Computed values

- tetragonal TiAuIn2 (P4/mmm, tetragonal), -3.6% uniaxial strain along [001], other dimensions held: r2SCAN lowest optical phonon at the zone centre (negative if imaginary) 64.56 cm⁻¹
- trigonal BaMgHg2Al2 (P-3m1, trigonal): SCAN energy of formation -0.4 eV/atom